Computed values

r2SCAN gives SrNi₂Zn intermetallic (space group R3̄m) an interband ε2 at 0.5 eV of 23, an interband ε2 at 0.75 eV of 22, an interband ε2 at 1 eV of 19, an interband ε2 at 1.25 eV of 14, an interband ε2 at 1.5 eV of 16 and an interband ε2 at 2 eV of 13.

r2SCAN gives Zn₃Au₂CuHfSc₂ (space group Amm2) an unscreened intraband plasma energy of 3.85 eV, an unscreened plasma energy (minimum over polarisation directions) of 2.43 eV, an energy of the lowest-lying plasmon of 12.87 eV, a plasmonic figure of merit −ε′/ε″ at 633 nm of 0.20, a solar absorptance αs (opaque) of 40 % and a visible light transmittance of a 10 nm film of 24 %.

GW (G0W0@r2SCAN) gives KMgN₂H₃ (space group Pnma) a theoretical minimum direct energy gap of 4.37 eV, a quasiparticle residue at the top of the valence band of 0.77 and a quasiparticle residue at the bottom of the conduction band of 0.84.

r2SCAN predicts that the yttrium gold aluminum germanide Y₃AuAl₃Ge₂ (space group P6̄2m) has a reflectance trough wavelength of 610 nm and a minimum reflectance of the dip of 50 %.

HSE06 predicts that Mg₂O₃H₃Cl (space group Pnma) has a theoretical minimum direct energy gap of 6.84 eV and a bandgap calculated with spin–orbit coupling (SOC) of 6.84 eV.

r2SCAN gives the 99Ru Mössbauer spectrum of Sc6Ru5Rh (space group Immm) a mean IS (vs. metallic Ru) of -0.13 mm/s.

r2SCAN+rVV10 predicts that Y₄GeSbTe₂ (space group P2/m) has a real permittivity ε′ at 633 nm of 8.5 and an ε2 at 633 nm of 10.

r2SCAN predicts that Sc₄Pd₂Zn intermetallic (space group R3̄m) has an electronic DOS at the Fermi energy of 0.61 per eV per atom.

r2SCAN+U predicts that Ca3Cr2O7 (space group I4/mmm) has a mean Bader atomic volume of calcium of 11.6 Å³, a mean Bader atomic volume of chromium of 6.4 Å³ and a mean Bader atomic volume of oxygen of 12.5 Å³.

r2SCAN predicts that Sc₃PdAl₃Sn₂ intermetallic (space group P6̄2m) has a Pd quadrupolar coupling constant CQ (absolute value) of 23.4 MHz, a frequency of the uppermost Pd NQR line of 7.03 MHz, an EFG Vzz (Al) of -1.65 ×10²¹ V/m², an EFG asymmetry (Al) of 0.03, an Al quadrupolar coupling constant CQ (absolute value) of 5.85 MHz and a frequency of the uppermost Al NQR line of 1.76 MHz.

r2SCAN predicts that Ir₂Cu₃Zn₄ intermetallic (space group C2/m) has a mean Bader atomic volume of iridium of 19.1 Å³, a mean Bader atomic volume of copper of 11.6 Å³ and a mean Bader atomic volume of zinc of 11.0 Å³.

r2SCAN+rVV10 predicts that KLiIBr (space group P3m1) has a first-neighbor distance r(Li–Br) of 2.39 Å, a first-neighbor distance r(Li–I) of 2.89 Å and a first-neighbor distance r(K–Br) of 3.12 Å.

r2SCAN gives Zr5Al3 (space group P63/mcm) an electronic DOS at the Fermi energy of 0.97 per eV per atom.

r2SCAN predicts that the copper telluride Cu₃Te₄ (space group C2/m) has a DOS at EF with SOC of 0.52 per eV per atom.

HSE06 predicts that the rubidium potassium chloride Rb₅KCl₆ (space group C2/m) has a theoretical minimum direct energy gap of 6.38 eV and a bandgap calculated with spin–orbit coupling (SOC) of 6.34 eV.

r2SCAN gives LaCoC2 (space group Cc) a Co quadrupolar coupling constant CQ (absolute value) of 47.5 MHz and a frequency of the uppermost Co NQR line of 9.93 MHz.